Simulation summary

r2SCAN+U and PBEsol+U predicts that Co2Mn3O8 in Pmn21 has a k²_max (thickness-shear mode) of 0.2 %, a largest effective e31 of a substrate-clamped film of 0.12 C/m2 and a max. energy harvesting FoM of 0.15 GPa.

r2SCAN+rVV10 gives orthorhombic Ba2MnZrSe5 in Cmc2_1 a phonon free energy at 50 K of 22 meV atom⁻¹, a phonon free energy at 100 K of 16 meV atom⁻¹, a phonon free energy at 200 K of -9 meV atom⁻¹, a phonon free energy at 298 K of -46 meV atom⁻¹, a phonon free energy at 600 K of -203 meV atom⁻¹ and a phonon free energy at 1000 K of -471 meV atom⁻¹.

r2SCAN + spin-orbit coupling gives monoclinic Ca2ZnPN in P2_1/m an intrinsic thermopower at 600 K with a scattering rate proportional to the density of states of 951 uV/K and an intrinsic thermopower at 900 K with a scattering rate proportional to the density of states of 648 uV/K.

r2SCAN gives Ba2In2O5 in Ima2 a frequency of the most intense Raman mode of 590 cm^-1, a percentage contribution of the strongest mode to the total integrated Raman intensity of 54, a Raman scattering efficiency of the most intense mode of 460 ×10⁻⁹ per cm per sr, a total Raman scattering efficiency of 850 ×10⁻⁹ per cm per sr and a ⟨ε∞⟩ of 4.16.

HSE06 + spin-orbit coupling predicts that electrons in orthorhombic KNa2AuO2 in Pnnm has a Seebeck coefficient at 600 K and a carrier concentration of 1e+18 cm⁻³ of -719 uV/K, a Seebeck coefficient at 600 K and a carrier concentration of 1e+19 cm⁻³ of -520 uV/K, a Seebeck coefficient at 600 K and a carrier concentration of 1e+20 cm⁻³ of -324 uV/K and a Seebeck coefficient at 600 K and a carrier concentration of 1e+21 cm⁻³ of -139 uV/K.

r2SCAN predicts that tetragonal PdAu2O4 in P4/ncc (remark: may be too low, without LO-TO splitting) has a highest lattice vibrational frequency of 649 cm^-1.

r2SCAN+U and HSE06 gives TbFe3(BO3)4 in R32 a strongest infrared line wavenumber of 1224 cm^-1, an intensity of the strongest IR band of 8989 km/mol, a sum of infrared (IR) band intensities of 22077 km/mol and a highest polar LO phonon frequency of 1427 cm^-1.

r2SCAN+U predicts that monoclinic MnHfO4 in P2/c (T = 300 K) has a frequency at 50% cumulative lattice thermal conductivity of 90 cm^-1 and a frequency at 90% cumulative lattice thermal conductivity of 366 cm^-1.

r2SCAN+U and HSE06 gives orthorhombic ZnNi4O5 in Immm a strongest infrared line wavenumber of 360 cm^-1, an intensity of the strongest IR band of 1871 km/mol, a sum of infrared (IR) band intensities of 5717 km/mol and a highest polar LO phonon frequency of 588 cm^-1.

r2SCAN+U+rVV10 predicts that monoclinic C4H6Mn2O6 in P2_1/c has an average self-force constant of Mn of 146 N/m, an average self-force constant of H of 242 N/m, an average self-force constant of C of 834 N/m and an average self-force constant of O of 393 N/m.

r2SCAN gives Cu3Au-type Pt3In a 1D u_rms(Pt) at 298 K of 0.075 Å and a 1D u_rms(In) at 298 K of 0.075 Å.

r2SCAN+rVV10 gives rhombohedral Ca6N2Te3 in R-3c a theoretical bandgap energy of 2.4 eV.

r2SCAN gives trigonal LaCuZnAs2 in P3m1 a C11 of 153 GPa, a C12 of 40.7 GPa, a C13 of 46.5 GPa, a C33 of 149 GPa, a C44 of 1.9 GPa and a C14 of 6.3 GPa.

HSE06 gives double perovskite Gd2ZnTiO6 an ion-clamped dielectric constant of 4.61, a refractive index of 2.15, a refractive index anisotropy (Δn) of 0.042, a normal-incidence reflectance below the band gap of 0.133 and an electronic polarisability of 15.2 Å³ per formula unit.

r2SCAN predicts that IrSbTe in P213 has an ion-clamped dielectric constant of 17.8, an ionic part of the relative permittivity of 5.52, a refractive index of 4.22, a refractive index anisotropy (Δn) of 0.000, a normal-incidence reflectance below the band gap of 0.381 and an electronic polarisability of 13.6 Å³ per formula unit.

r2SCAN predicts that Ti3SiC2 in P63/mmc (at 600 K) has a median phonon mean free path for heat conduction of 24 nm, a v_median of heat-carrying phonons of 4.8 km/s and a thermal-conductivity-weighted median phonon lifetime of 5.4 ps.